Simulation summary

cubic Y2O3 (space group Ia-3), Sb on Y's site, charge +1, spin 1/2, on the Y site with 6 O at a mean 2.28 Å, about C3 symmetry, nucleus: Y with 6 O at 2.23 to 2.40 Å, 3.52 Å from the atom with the most spin, mean of 3 alike; PBEsol on HSE06 geometries (remark: this charge is never the stable one; the isotropic part lacks core polarization); isotropic hyperfine constant a of yttrium-89 -2.59 MHz; axial component b of the ⁸⁹Y hyperfine tensor (where A∥ = a + 2b) -0.17 MHz